crystal  method  remark  result
a-Ge11Se81S8  r2SCAN with HSE06's shift  a learned potential made the glass; this method failed a lab check: Tauc gap, between like materials  computed Tauc band gap 1.680 eV
a-(SiO2)0.61(CaO)0.39  r2SCAN with HSE06's shift  a learned potential made the glass  computed Tauc band gap 6.564 eV; refractive index at 633 nm 1.612